Computed values

(100)-oriented zircon-type lutetium orthovanadate surface, against: water by band alignment in DD-RSH-CAM (as a correction to r2SCAN) => conduction-band margin for HER at pH 7 from DD-RSH-CAM 0.28 eV, E(O₂/H₂O) − E<sub>VBM</sub> at pH 7 from DD-RSH-CAM 4.48 eV, lesser of the H₂ and O₂ evolution margins in neutral water calculated with DD-RSH-CAM 0.28 eV